First-principles data

## low-density a-InGaZnO<sub>4</sub> model with ρ = 5.24 g·cm⁻³, O atom (neighbours Ga at 1.85 Å (which has 4 O), Ga at 1.90 Å (5 O), In at 2.09 Å (3 O); 3.79 Å from the defect) at an O vacancy holding one H (charge -1; as H on metal; the missing O was bonded to 2 In and 2 Zn; nearest metals In at 1.5 Å, In at 2.1 Å, Zn at 2.5 Å, Zn at 2.6 Å and Ga at 3.9 Å)
HSE06 on r²SCAN geometries results
remark: such values missed their lab check; a learned potential made the glass; metals trap two of the electrons, and in HSE06 such forms are almost never as stable as charge +1
quadrupole coupling C_Q of ¹⁷O: 4.24 MHz
field-gradient asymmetry η: 0.38